| crystal | case | method | remark | longitudinal force constant Φ_L(Cu–Ga) for the 3 Ga atoms nearest to Cu [eV/Å²] | longitudinal force constant Φ_L(Cu–Sb) for the 3 Sb atoms nearest to Cu [eV/Å²] |
|---|---|---|---|---|---|
| cubic gallium antimonide | interstitial Cu atom (Cu_i), q = +1 | PBEsol | the host's gap nearly or wholly closes in this functional | 1.7 | 2.8 |